Computed values

Task: estimate the r2SCAN result for CsH$_2$PO$_4$ (space group Fdd2) (remark: doubtful).
Answer: hole conductivity effective mass (directional harmonic mean) 5.093 m_0

Task: estimate the PBEsol result for KNaTa$_2$S$_6$ (space group Cm) (remark: doubtful: the gap is so narrow that the bands may be inverted).
Answer: hole conductivity effective mass (directional harmonic mean) 0.621 m_0